Computed values

Calculations on the gas-phase dissociative electron attachment e⁻ + SnCl4(OMe2) → SnCl3(OMe2)⁻ (as loosely held pieces) + Cl with B2GP-PLYP-D3(BJ)//ωB97X-D3(BJ) (remark: not checked against measurements) yield a thermochemical threshold energy at 0 K of -0.49 eV. Calculations on the gas-phase dissociative ionization e⁻ + iPrOH → (CH3)2COH⁺ + H + 2 e⁻ (parent molecule: isopropanol) with r2SCAN-D4//ωB97X-D3(BJ) yield a thermochemical threshold energy at 0 K of 9.91 eV. With CCSD(T)//ωB97X-D3(BJ), we obtain for the gas-phase dissociative electron attachment e⁻ + HfCpF → HfF⁻ + Cp (remark: not checked against measurements) a thermochemical threshold energy at 0 K of 4.11 eV. Calculations on H⁻ formation from CH2FCH=CH2 by gas-phase DEA with CH2FCHCH as the neutral co-product (parent molecule: 3-fluoropropene) with PBE0-D3(BJ)//ωB97X-D3(BJ) (remark: not checked against measurements) yield a thermochemical threshold energy at 0 K of 4.03 eV. Calculations on the gas-phase dissociative ionization e⁻ + MoCp(NH2) → MoCp⁺ + NH2 + 2 e⁻ with PBE0-D3(BJ)//ωB97X-D3(BJ) (remark: not checked against measurements) yield a thermochemical threshold energy at 0 K of 9.96 eV. Calculations on the gas-phase dissociative electron attachment e⁻ + HNiPr2 → CH3CHNHCH(CH3)2 + CH3⁻ (parent molecule: diisopropylamine) with PBE0-D3(BJ)//ωB97X-D3(BJ) (remark: not checked against measurements) yield a thermochemical threshold energy at 0 K of 3.32 eV. With CCSD(T)//ωB97X-D3(BJ), we obtain for the gas-phase dissociative electron attachment e⁻ + SnCl2(AsH3) → SnCl(AsH3) + Cl⁻ (remark: not checked against measurements) a thermochemical threshold energy at 0 K of 0.43 eV. With PBE0-D3(BJ)//ωB97X-D3(BJ), we obtain for the gas-phase dissociative electron attachment e⁻ + CHFClI → CHFI⁻ + Cl (remark: not checked against measurements) a thermochemical threshold energy at 0 K of 1.97 eV. With r2SCAN-D4//ωB97X-D3(BJ), we obtain for the reaction CH3I(g) + e⁻ → CH2I⁻(g) + H(g) (remark: not checked against measurements) a thermochemical threshold energy at 0 K of 3.13 eV. Calculations on the gas-phase electron-impact dissociative ionization CoBr + e⁻ → Co⁺ + Br + 2e⁻ with CCSD(T)//ωB97X-D3(BJ) (remark: not checked against measurements; includes a large, rough spin-orbit shift) yield a thermochemical threshold energy at 0 K of 10.90 eV. Calculations on the SiH3⁻ + Rh DEA channel of gaseous Rh(SiH3) with PBE0-D3(BJ)//ωB97X-D3(BJ) (remark: not checked against measurements; a ground state's spin is unsure; an atom's spin-orbit lowering may be too small) yield a thermochemical threshold energy at 0 K of 1.47 eV. Calculations on electron-impact ion-pair formation from gas-phase TeBr4 giving TeBr3⁺ and Br⁻ with PBE0-D3(BJ)//ωB97X-D3(BJ) (remark: not checked against measurements) yield a thermochemical threshold energy at 0 K of 6.21 eV. Calculations on the reaction Al(SH)2(g) + e⁻ → Al(SH)⁺(g) + SH(g) + 2e⁻ with B2GP-PLYP-D3(BJ)//ωB97X-D3(BJ) (remark: not checked against measurements) yield a thermochemical threshold energy at 0 K of 10.74 eV. With B2GP-PLYP-D3(BJ)//ωB97X-D3(BJ), we obtain for electron-attachment-induced PH3 loss from gas-phase YCl3(PH3) giving YCl3⁻ (remark: not checked against measurements) a thermochemical threshold energy at 0 K of -0.56 eV. With CCSD(T)//ωB97X-D3(BJ), we obtain for the gas-phase dissociative electron attachment e⁻ + CuHCl → CuCl + H⁻ (remark: not checked against measurements) a thermochemical threshold energy at 0 K of 0.66 eV. Calculations on electron-impact ion-pair formation from gas-phase SiFI2 giving SiI2⁺ and F⁻ with PBE0-D3(BJ)//ωB97X-D3(BJ) (remark: not checked against measurements) yield a thermochemical threshold energy at 0 K of 10.03 eV. With ωB97M-V//ωB97X-D3(BJ), we obtain for the gas-phase ion-pair formation e⁻ + Ba(OH)2 → Ba(OH)⁺ + OH⁻ + e⁻ (remark: not checked against measurements) a thermochemical threshold energy at 0 K of 7.26 eV. With r2SCAN-D4//ωB97X-D3(BJ), we obtain for electron-impact cracking of C2F5CN gas to CF2CF2CN⁺ + F + 2e⁻ (parent molecule: pentafluoropropionitrile) a thermochemical threshold energy at 0 K of 14.63 eV. Calculations on the gas-phase dissociative electron attachment e⁻ + GeH2(CF3) → GeH(CF3) + H⁻ with ωB97M-V//ωB97X-D3(BJ) (remark: not checked against measurements) yield a thermochemical threshold energy at 0 K of 1.47 eV. Calculations on the N2⁺ + Ni(CO) + 2e⁻ fragmentation channel of gas-phase Ni(CO)(N2) under electron impact with ωB97M-V//ωB97X-D3(BJ) (remark: not checked against measurements) yield a thermochemical threshold energy at 0 K of 16.98 eV. With CCSD(T)//ωB97X-D3(BJ), we obtain for the gas-phase dissociative electron attachment e⁻ + MoCl(NCMe) → Mo(NCMe)⁻ + Cl (NCMe: acetonitrile) (remark: not checked against measurements; a ground state's spin is unsure) a thermochemical threshold energy at 0 K of 3.81 eV. Calculations on the gas-phase dissociative ionization e⁻ + SeMe(NCO) → SeMe⁺ + NCO + 2 e⁻ with PBE0-D3(BJ)//ωB97X-D3(BJ) (remark: not checked against measurements) yield a thermochemical threshold energy at 0 K of 11.44 eV. Calculations on the electron-impact fragmentation of Pt(CO)2(PF3) gas into the anion Pt(CO)(PF3)⁻ and the cation CO⁺ with PBE0-D3(BJ)//ωB97X-D3(BJ) (remark: not checked against measurements) yield a thermochemical threshold energy at 0 K of 14.20 eV. Calculations on the gas-phase dissociative electron attachment e⁻ + SiH2(SiMe3) → SiH2⁻ + SiMe3 with B2GP-PLYP-D3(BJ)//ωB97X-D3(BJ) (remark: not checked against measurements) yield a thermochemical threshold energy at 0 K of 1.57 eV.